Task: estimate the DFT-HSE06 result for Pd4Pt5 in Immm.
Answer: theoretical band gap Eg 0.0 eV

Q: What does DFT-HSE06 give for SnAt2 in P6_3mc?
A: The theoretical band gap Eg is 1.5 eV.

Task: estimate the DFT-r2SCAN result for Zr4Mo2In3C3 in C2/c.
Answer: theoretical band gap Eg 0.0 eV

Task: estimate the DFT-HSE06 result for K2NaLiS2 in Ibam.
Answer: theoretical band gap Eg 3.8 eV